First-principles data

r²SCAN predicts that La₂Pt₂GaGe₅ (#38) has an average volume per atom of 20 Å³ per atom.
GGA-PBEsol gives Lu3AlN (Pm-3m) an average volume per atom of 19 Å³ per atom.
GGA-PBEsol gives Zr₂VFe₃ (#194) an average volume per atom of 14 Å³ per atom.
r²SCAN gives wolframite-type FeMoO4 (P2/c) an average volume per atom of 11 Å³ per atom.
r²SCAN predicts that NaBaHgBi (#216) has an average volume per atom of 34 Å³ per atom.
BEEF-vdW gives Mg₂NiS₃O (#38) an average volume per atom of 17 Å³ per atom.
HSE06+D3 gives WMo₂S₄Te₂ (#8) an average volume per atom of 20 Å³ per atom.
GGA-PBEsol predicts that YAl₃O₆ (#15) has an average volume per atom of 11 Å³ per atom.
r²SCAN gives Ti3Ta2NbGeSi2 (Amm2) an average volume per atom of 16 Å³ per atom.
GGA-PBEsol gives Pt3Ni5 (R3m) an average volume per atom of 13 Å³ per atom.
LAK gives Ba₂Mg₆Ge₃ (#189) an average volume per atom of 27 Å³ per atom.
PET-OMat-S (machine-learned potential) gives TiMo₂Si₂Ge₄ (#5) an average volume per atom of 15 Å³ per atom.